CuHfSn (P63/mmc) / r²SCAN / near-Fermi-level density of states (DOS, window half-width ≈ 0.2 eV) 0.324 states/eV per atom